Simulation summary

SiO2(101) (α-cristobalite, 4.9 single silanols/nm²), band of the bend of OH bonded to Si (mixed with the Si-O stretch of OH bonded to Si; the lower in wavenumber of 2 such; 3 modes per cell) at the reacting site after the step O-H* + Hf(OMe)4 → O-Hf(OMe)3* + MeOH, supercell cross-section 1.6 nm² by PBEsol (remark: not checked against measurements; the product may have lower forms; rough, from few k-points) → sum of the two in-plane components of the infrared intensity per cell 310 km/mol